crystal  space group  method  remark  formation energy [eV/atom]
Zr3PbO8  C222  revTPSS  doubtful: it includes the strain energy of another functional's geometry  -2.75